DFT results

Q: What does PET-OMat-S (machine-learned potential) give for ScCoO3 in P63/mmc (at 3 GPa)?
A: The enthalpy relative to the P4mm structure is -241.7 meV/atom.